crystal & symmetry & theory & E$_{form}$ [eV/atom] \\
\hline
Na$_{2}$AgPaBr$_{8}$ & P2/m & r2SCAN+rVV10 & -1.4 \\
Co2RhIr & P4mm & r2SCAN & 0.0 \\
Ni4Zn3Si & P4/mmm & r2SCAN & -0.3 \\
Sc4Co2In5 & P2/m & r2SCAN & -0.4 \\
Y$_{7}$Fe$_{2}$Te$_{2}$ & Imm2 & r2SCAN & -0.5 \\
MnTiCl$_{6}$ & P$\bar{3}$1m & r2SCAN+U+rVV10 & -1.6 \\
magnesium cobalt pyrophosphate & P2$_{1}$/c & r2SCAN+U & -2.5 \\
BaCuAs & P$\bar{6}$m2 & r2SCAN+rVV10 & -0.9 \\
RbVO(PO4) & P212121 & r2SCAN+U & -2.6 \\
Sc5In2 & R-3m & r2SCAN & -0.3 \\
Pt$_{2}$Ag$_{2}$Au$_{5}$ & P$\bar{1}$ & r2SCAN & 0.0 \\
CeTl$_{2}$Sn & P4/mmm & r2SCAN & -0.4 \\
ZrTi$_{2}$Mn & P4/mmm & r2SCAN & 0.0 \\
Sr$_{3}$AcRhO$_{6}$ & R$\bar{3}$c & r2SCAN & -2.7 \\
Pd$_{7}$InS$_{2}$ & I4/mmm & r2SCAN & -0.3 \\
Er$_{2}$H$_{2}$I$_{3}$Cl & P3m1 & r2SCAN+rVV10 & -1.5 \\